When cubic BaSrCrSnO6 in F-43m (+3% biaxial strain in the (001) plane) is calculated with GGA-PBEsol, the DOS within ~0.2 eV of EF is 0.473 states/eV per atom, the spin polarisation in the vicinity of the Fermi level is 100 %, the max. atomic spin moment ms is 1.926 Bohr magnetons, the strain-induced change in total energy is 20.24 meV atom⁻¹ and the average in-plane normal stress (+ tensile, − compressive) is 8.310 GPa.

We ran r²SCAN on Co2Pd3Ni3 in Pmmm and found that its lowest zone-center optical phonon frequency (negative if imaginary) is 98.07 cm⁻¹.

When Hf4Ag3PdCu4 in Cmmm is calculated with rev-vdW-DF2, the DOS within ~0.4 eV of EF is 0.446 states/eV per atom.

We ran MACE-MPA-0 (machine-learned potential) on cubic NbWMn2 in Pm-3m and found that its E_f is -0.06 eV/atom.

When rhombohedral OsTlCl6 in R-3m is calculated with GGA-PBEsol, the unit-cell edge length a is 9.411 Å, the unit cell dimension c is 8.047 Å, the ρ_calc is 4.902 g cm⁻³ and the mean NN distance is 2.415 Å.

When tetragonal GaBP2 in P-4m2 (on the lattice of GaBAs2) is calculated with MACE-MPA-0 (machine-learned potential), the VRH shear modulus G is 42.22 GPa, the isotropic Young's modulus in the Voigt–Reuss–Hill (VRH) scheme is 100.4 GPa, the elastic stiffness c11 is 108.6 GPa, the elastic stiffness c12 is 14.76 GPa, the elastic stiffness c13 is 30.86 GPa and the elastic stiffness c33 is 116.9 GPa.

We ran HSE on cubic MgBe3Se4 in P-43m (+3% biaxial strain in the (001) plane) and found that its computed minimum direct band gap is 3.364 eV, its hole effective mass (harmonic mean over directions) is 0.448 m_e, its strain-induced change in total energy is 11.19 meV atom⁻¹ and its average in-plane normal stress (+ tensile, − compressive) is 3.011 GPa.

We ran r²SCAN on orthorhombic AgGaSe2 in Aem2 and found that its E_f is -0.49 eV/atom. Experiment gives AgGaSe2 (I-42d) a formation enthalpy of -239.4 kJ/mol (298 K, EMF).

When C6Cl4S4 in P21/c is calculated with r²SCAN+D3(BJ) (remark: without LO-TO splitting), the highest Γ-point phonon frequency is 1599 cm⁻¹.

We ran EAM (force field) on trigonal Au7Ag2 in P-31m and found that its VRH shear modulus G is 30.72 GPa, its isotropic Young's modulus in the Voigt–Reuss–Hill (VRH) scheme is 86.38 GPa, its elastic stiffness c11 is 205.6 GPa, its elastic stiffness c12 is 132.6 GPa, its elastic stiffness c13 is 121.7 GPa and its elastic stiffness c33 is 216.2 GPa.

When Ga2AlB2As5 in Imm2 is calculated with GGA-PBEsol, the me* is 0.33 m_e.

When tetragonal VNi2Si3 in I-42d is calculated with r²SCAN, the ρ_calc is 5.264 g cm⁻³, the mean NN distance is 2.333 Å, the unit-cell edge length a is 5.427 Å and the unit cell dimension c is 10.82 Å.